Calculated properties

Compound; Space group; System; Method; Remark; ΔE_sub [eV]
Ti10Al3Sb3; P-62m; point defect As_Sb, 1 out of 6; SCAN+rVV10; doubtful: it includes the strain energy of another functional's geometry; -0.94
WMoS2Se2; Pmn2_1; point defect Ga_W, 1 out of 4; DFT (LDA); doubtful: it includes the strain energy of another functional's geometry; 4.40
Ti4Ta3NbC8; P-1; point defect Si_C (site 4 of 4), 1 out of 16; PET-MAD-S 1.6 (machine-learned potential); -; 3.08
Ca3SiO; Imma; point defect C_Si, 1 out of 6; PET-OMat-S (machine-learned potential); -; 3.15
pyrite-type PbO2; Pa-3; Al substituting for Pb, 1 in 16; r²SCAN+rVV10; -; -3.43
SrWO4; C2/c; Co substituting for W, 1 in 4; DFT-HSE06; -; 9.66
ordered In0.5Al0.5P; I-42d; point defect Zn_In, 1 out of 8; vdW-DF3-opt2; -; 0.73
In3GaAs4; P-4m2; Ge substituting for In (site 3 of 3), 1 in 12; MACE-MPA-0 (machine-learned potential); -; 1.00
Pb7S3Se3Te; P1; point defect Bi_Pb (site 2 of 7), 1 out of 14; DFT-HSE06; -; 1.20
Ba5Co5O14; P-3m1; point defect Hf_Ba (6-fold site), 1 out of 5; DFT-PBEsol; -; -1.81
A15 Mo3Al; Pm-3n, No. 223; aluminum-site bismuth, substitution level 1/8; rMS-RPBEl; doubtful: it includes the strain energy of another functional's geometry; 2.63
TiNbAl2; P4/mmm; point defect Hf_Nb, 1 out of 8; DFT-r2SCAN; -; 0.07
CsNaTiO3; Cmcm; point defect S_O (6-fold site), 1 out of 18; TM; doubtful: it includes the strain energy of another functional's geometry; 3.61
Sn3S5Se; -; point defect Bi_S (site 2 of 2) in a sheet, 1 out of 20; r²SCAN+D3(BJ); doubtful: it includes the strain energy of another functional's geometry; 2.60
tI32-BaGe3; -; point defect La_Ba (12-fold site), 1 out of 8; r²SCAN+SOC; doubtful: it includes the strain energy of another functional's geometry; -0.55
La2Au3ZnGa4; P-4m2; point defect Al_Ga (site 1 of 3), 1 out of 16; PET-OMat-S (machine-learned potential); -; -0.23
Mg2ZnSb2; P3m1; point defect Cd_Zn, 1 out of 9; DFT-PBEsol; -; -0.11
strontium zincate (SrZnO2); R-3m; point defect P_O, 1 out of 14; DFT-PBEsol; -; 5.05
Co2NiAl; P4/mmm; point defect Cd_Al, 1 out of 8; DFT-PBEsol; -; 2.40
B2 IrAl; -; point defect Mn_Ir, 1 out of 16; DFT-PBEsol; -; 0.76
ScInS3; Cc; point defect Sb_S (next to 2 In and 1 Sc), 1 out of 18; GAM; doubtful: it includes the strain energy of another functional's geometry; 2.02
In3GaSeS3; Pm; point defect Sn_In (next to 1 In and 3 S), 1 out of 12; optPBE-vdW; doubtful: it includes the strain energy of another functional's geometry; 0.89
minium (trilead tetraoxide); -; point defect Al_Pb (3-fold site), 1 out of 12; DFT-HSE06; -; -2.87
calcium pyrotantalate (Ca2Ta2O7); C2/m; vanadium at the Ta position, 1 out of 6; DFT-r2SCAN; -; 1.61
paratellurite (tellurium(IV) oxide); -; point defect Hf_Te, 1 out of 8; MACE-MPA-0 (machine-learned potential); -; -6.99
HfSn3Se8; P-1; point defect S_Se (site 1 of 4), 1 out of 16; MS0; doubtful: it includes the strain energy of another functional's geometry; -0.37
Sc2InAl3N6; P-3m1; point defect B_Al (site 2 of 2), 1 out of 12; DFT (LDA); doubtful: it includes the strain energy of another functional's geometry; 4.33
A15 Mo3Sn; Pm-3n; point defect Ga_Mo, 1 out of 24; PET-OMAD-S (machine-learned potential); -; 0.86
Cu2Al3; P-3m1; point defect Si_Al (6-fold site), 1 out of 18; DFT-HSE06; -; 1.06
Ba2Pd4ZnAs3; P-4m2; point defect Au_Pd (site 2 of 3), 1 out of 16; DFT-PBEsol; -; 0.44
dreyerite (bismuth vanadium tetraoxide); -; point defect As_Bi, 1 out of 6; DFT-r2SCAN; -; 1.50
PtPd3Te8; C2/m; point defect P_Te (site 2 of 3), 1 out of 24; DFT-HSE06; -; 0.76